First-principles data

| Crystal | Space group | System | Method | Remark | ΔEf [eV atom⁻¹] | experimental value |
|---|---|---|---|---|---|---|
| monoclinic Cd₃Te₂Se | Cm, no. 8 | - | SCAN | doubtful: it includes the strain energy of another functional's geometry | -0.54 | - |
| cubic In₃AlN₄ | Pm3̄m, no. 221 | - | PET-MAD-S 1.6 (machine-learned potential) | - | -0.15 | - |
| vacancy-ordered double perovskite WCs₂Cl₆ | - | - | MACE-MPA-0 (machine-learned potential) | - | -1.56 | formation enthalpy = -1446 kJ/mol (298 K, combustion calorimetry) |
| CaLaSn | P63/mmc | - | GGA-PBE | - | -0.61 | - |
| monoclinic Cd₂SeS | Cm, no. 8 | - | GGA-PBEsol | - | -0.60 | - |
| In4AsSb3 | Amm2 | - | PBEsol+D3 | doubtful: it includes the strain energy of another functional's geometry | -0.09 | - |
| rhombohedral SnSb₂S₂Te₂ | R3m, no. 160 | isolated sheet, 1-layer | optB88-vdW | - | -0.24 | - |
| tetragonal HfSrSb₆ | P4/mmm, no. 123 | - | GGA-PBEsol | - | -0.24 | - |
| trigonal SnSi₅ | P3m1, no. 156 | - | GGA-PBE | doubtful: it includes the strain energy of another functional's geometry | 0.12 | - |
| Si2SeS3 | Cm | - | PBE+D3(BJ) | - | -0.64 | - |
| cubic Co₄NiCuS₈ | F4̄3m, no. 216 | - | LDA | - | -0.69 | - |
| monoclinic Ta₂ScYO₈ | P2, no. 3 | - | GGA-PBE | doubtful: it includes the strain energy of another functional's geometry | -3.28 | - |